Computed values

Calculations on cubic PdRuP(110) (space group F4̄3m) (5.9 Å thick film) with optB88-vdW yield a work function of 5.0 eV.
Calculations on tetragonal Cu₃Ag (space group P4/mmm) with HSE03 yield a density of states within about 0.2 eV of the Fermi level of 0.232 states/eV per atom.
Calculations on a neutral vacancy on the antimony sublattice (V_Sb) (next to 4 Ga) in orthorhombic ordered In₀.₂₅Ga₀.₇₅Sb (space group Pmm2) (32-atom supercell, referenced to the pure elements) with SCAN+rVV10 (remark: doubtful: it includes the strain energy of another functional's geometry) yield a defect formation energy of 3.5 eV.
Calculations on tetragonal Au₂PtMg₃(110) (space group P4/mmm) (9.0 Å thick film) with LDA yield a calculated band gap of 0.0 eV.
Calculations on monoclinic Ga₂B₃N₅ (space group Cm) with mBJ yield a calculated widest gap near the Fermi level of 4.248 eV and a calculated gap between filled and empty levels of 4.248 eV.
With MACE-MPA-0 (machine-learned potential), we obtain for a neutral Tl vacancy in LiTl2SbCl6 (space group C2/m) (30-atom cell, from the pure elements) a defect formation energy of 1.6 eV.
Calculations on cubic TcCaF₆(001) (space group Fm3̄m) (8.3 Å thick film) with r²SCAN yield a work function of 5.6 eV.
Calculations on trigonal MoV₂CrN₄(112̄0) (space group P3m1) (4.1 Å thick film) with HSE06 yield a density of states within about 0.2 eV of the Fermi level of 0.440 states/eV per atom.
With optB88-vdW, we obtain for a (101̄0) slab of Nb₆CN₂ (roughly 9 angstroms thick, using the ordered phase's crystallographic axes) a work function of 3.8 eV.
With r²SCAN, we obtain for TaNb2W2Mo (space group Amm2) a density of states within about 0.2 eV of the Fermi level of 0.626 states/eV per atom.
With LDA, we obtain for a (100) film of TaRu2Ge (about 8 Å thick (on the ordered crystal's own axes), with Cu for the outermost Ru) a calculated band gap of 0.0 eV.
With BEEF-vdW, we obtain for rhombohedral Cu₂AgPt (space group R3̄m) (remark: doubtful: it includes the strain energy of another functional's geometry) an energy of formation of 0.0 eV per atom.